When C₂H₅ adsorbed on the Si-terminated (112) surface of tetragonal MoSi₂ is calculated with rev-vdW-DF2 (remark: this method missed its lab check), the formation energy (against CH4(g) and H2(g)) is 0.22 eV.